Computed values

Q: What does PBEsol give for Br8 Cs4 Fe1 Li1 in P4/mmm, #123 (+4.5% biaxial strain in (001), no Poisson relaxation)?
A: The ⟨dNN⟩ is 2.809 angstrom, the distance from iron to the closest atom in its first coordination shell is 2.341 angstrom and the longest Fe bond length in the first coordination shell is 2.341 angstrom.

Q: What does PBE give for a two-dimensional (2D) nanosheet of Mo3 Re1 S8 (both in-plane lattice constants changed by +2%)?
A: The ⟨dNN⟩ is 2.414 angstrom, the thickness t measured between outermost atomic centres is 3.061 angstrom, the distance from sulfur to the closest atom in its first coordination shell is 2.399 angstrom and the longest S bond length in the first coordination shell is 2.443 angstrom.

Task: estimate the PBE result for Li1 Na1 Nb1 O6 Ta1 in R3, #146 (+3.6% biaxial strain in (0001), no Poisson relaxation).
Answer: ⟨dNN⟩ 1.995 angstrom, distance from lithium to the closest atom in its first coordination shell 2.162 angstrom and longest Li bond length in the first coordination shell 2.531 angstrom

Task: estimate the r²SCAN+D3(BJ) result for Ag1 F1 in I4/mmm, #139 (in the HgF lattice).
Answer: ⟨dNN⟩ 2.427 angstrom and Ag-site bond distance averaged over the first neighbor shell 2.427 angstrom

Q: What does PBEsol give for Cu1 Ga1 O8 W2 in C2/c, #15 (in the CuInW2O8 lattice)?
A: The ⟨dNN⟩ is 1.900 angstrom and the mean distance between the gallium site and the 6 closest atoms is 2.042 angstrom.

Q: What does PBEsol give for Pb3Si4C5Ge2 in Cm (on the lattice of Sn3Si4C5Ge2)?
A: The ⟨dNN⟩ is 2.028 angstrom and the Pb-site bond distance averaged over the first neighbor shell is 2.439 angstrom.

Task: estimate the r2SCAN result for Hg1 In1 in R-3m, #166 (+2.4% biaxial strain in (0001), no Poisson relaxation) (remark: doubtful: the k-mesh, or the interpolation on it, may be too coarse).
Answer: ⟨dNN⟩ 3.082 angstrom, distance from mercury to the closest atom in its first coordination shell 3.082 angstrom and longest Hg bond length in the first coordination shell 3.082 angstrom

Task: estimate the PBE+D3(BJ) result for In1 S2 Se2 V1 in Cm, #8 (ε = +2.25% along [001], all other strain components zero).
Answer: ⟨dNN⟩ 2.439 angstrom, distance from sulfur to the closest atom in its first coordination shell 2.329 angstrom and longest S bond length in the first coordination shell 2.713 angstrom

Q: What does r2SCAN give for C2 Ti1 V1 in R-3m, #166 (+2% biaxial strain in (11-20), no Poisson relaxation)?
A: The ⟨dNN⟩ is 2.125 angstrom, the distance from titanium to the closest atom in its first coordination shell is 2.167 angstrom and the longest Ti bond length in the first coordination shell is 2.187 angstrom.

Task: estimate the PBEsol result for Ca1 Ge2 Hf1 Mg1 in Cmmm, #65 (+2% biaxial strain in (001), no Poisson relaxation).
Answer: ⟨dNN⟩ 2.755 angstrom, distance from calcium to the closest atom in its first coordination shell 2.954 angstrom and longest Ca bond length in the first coordination shell 3.301 angstrom

Task: estimate the PBE+D3(BJ) result for γ-GaSe in R3m (+1.6% biaxial strain in the (0001) plane, other dimensions held).
Answer: ⟨dNN⟩ 2.479 angstrom, distance from selenium to the closest atom in its first coordination shell 2.501 angstrom and longest Se bond length in the first coordination shell 2.501 angstrom

Task: estimate the PBE+D3(BJ) result for Cl2 Nb1 P2 Sc1 in Pm, #6 (in the ScNbP2Br2 lattice).
Answer: ⟨dNN⟩ 2.472 angstrom and mean distance between the chlorine site and the 3 closest atoms 2.680 angstrom